First-principles data

## ScHfGe4(102) slab [Amm2]
DFT-r2SCAN results
surface energy: 1.2 J/m²

## Zr3RhO [Cmcm]
DFT-HSE06 results
heat of formation: -1.6 eV/atom

## NiSeO4 [Cmcm]
DFT-r2SCAN results
bulk elastic modulus: 86 GPa

## Zr2NiAl3 [R-3m]
DFT-r2SCAN results
heat of formation: -0.6 eV/atom

## Ta7W [R-3m]
r2SCAN+rVV10 results
total magnetic moment per atom: 0.0 μB per atom

## Gd2H4S [R-3m]
r2SCAN+rVV10 results
total magnetic moment per atom: 0.0 μB per atom

## kesterite Cu2MgSnS4(101) slab
r2SCAN+rVV10 results
remark: may be polar
surface energy: 0.7 J/m²

## Sc2AgTl(211) slab [Fm-3m]
r2SCAN+rVV10 results
E_vac − EF: 3.7 eV